First-principles data

formula & system & functional & remark & isotropic ¹⁷O hyperfine coupling a [MHz] & axial ¹⁷O hyperfine coupling b (A∥ = a + 2b) [MHz] \\
\hline
beta-Ga$_2$O$_3$ & pair made of substitutional C on the O site and substitutional Fe on the Ga site ($\mathrm{C_{O}}$–$\mathrm{Fe_{Ga}}$), charge +1, spin 2, on the Ga site with 6 O at a mean 2.00 Å and the O site with 3 Ga at a mean 1.87 Å, about Cs symmetry, nucleus: O with 3 Ga at 1.87 to 2.09 Å and 1 Fe at 2.01 Å, 2.01 Å from the atom with the most spin & r2SCAN on HSE06 geometries & may be spin-contaminated; in a test radical the isotropic part was over 25% off the all-electron value & -12.8 & -3.63 \\